According to OFR2, hexagonal tantalum diarsenide (P6222, no. 180) has an average volume per atom of 16.6 Å³/atom. At the r2SCAN+rVV10 level, trigonal Mo4STe7 (P3m1, no. 156) (-3% uniaxial strain along [0001]) shows an average volume per atom of 24.0 Å³/atom. According to B1WC, cubic CaIn2Mg (Fm-3m, no. 225) has an average volume per atom of 24.4 Å³/atom. According to AM05, cubic F6HgRb2 (Fm-3m, no. 225) has an average volume per atom of 19.3 Å³/atom. According to PBEsol, BaPtTe6 (P-1) has an average volume per atom of 38.4 Å³/atom. At the PBEsol level, α-trigermanium tetranitride (+1.2% biaxial strain in the (11-20) plane) (remark: doubtful: the cell isn't fully relaxed) shows an average volume per atom of 12.7 Å³/atom. According to r2SCAN, monoclinic Ca4CdSe6Sr (C2/m, no. 12) (-1.2% biaxial strain in the (010) plane) has an average volume per atom of 26.0 Å³/atom. According to PBEsol, tetragonal BiLiZr (P4/nmm, no. 129) has an average volume per atom of 23.5 Å³/atom.